DFT results

According to r2SCAN+rVV10, TiN(100) (Fm-3m)/BaTiO3(100) (Amm2) (remark: this method failed a lab check: work of separation) has a separation work of 1.67 J/m^2.